Computed values

Within PBEsol ΔSCF on r2SCAN+rVV10 geometries, a surface In atom (bonded to 3 P, and to N of the adsorbate; 0.3 Å below the adsorbate-free surface's top heavy atom; one of 2 alike) beside the adsorbed product of the step N2H4 → NHNH2* + H* (N2H4 dissociates at a bond to H) on bare InP(110) (coverage 0.68 per nm²) (remark: its lab check passed, but had no case like this; its calibration, in a metal, may not carry over; the product may have lower forms) is found to have an In 3d5/2 binding energy (referenced to the vacuum level of the adsorbate-free surface, calibrated to one measured line) of 449.03 eV.

A surface In atom (bonded to 5 O, and to Cl of the adsorbate; 0.9 Å below the adsorbate-free surface's top heavy atom; one of 2 alike) beside reacted TiCl4 (split into Cl3Ti (on In and O) and Cl (on In)) on adsorbate-free In₂O₃(111) in the bixbyite structure (0.56 nm⁻² coverage) was studied in r2SCAN ΔSCF on r2SCAN+rVV10 geometries (remark: its lab check passed, but had no case like this; its calibration, in a metal, may not carry over; other products may be lower), where its In 3d5/2 binding energy (referenced to the vacuum level of the adsorbate-free surface, calibrated to one measured line) equals 449.69 eV.